Computed values

AlNbCl8 (space group Cmcm); evGW0; computed band gap 5.22 eV
NaNb6Te6Se2 (space group P-3); r²SCAN+rVV10; computed band gap 0.00 eV
Pb3TiO5 (space group Pmmn); DFT-HSE06; computed band gap 3.35 eV
KTaO3 (space group Pm-3m); DFT-r2SCAN; computed band gap 2.62 eV [expt.: band gap 3.6 eV (n-type)]